Computed values

Compound & Symmetry & Functional & Result \\
\hline
Th3Mo2Os5 & P-6m2 & r²SCAN & density ρ 15.94 g/cc; energy relative to the most stable decomposition products 53 meV atom⁻¹; cohesion energy 7.13 eV per atom; Fermi-level density of states 0.99 per eV per atom \\
shandite-type Ni$_{3}$Tl$_{2}$S$_{2}$ & - & r²SCAN & E$_{f}$ -0.34 eV per atom \\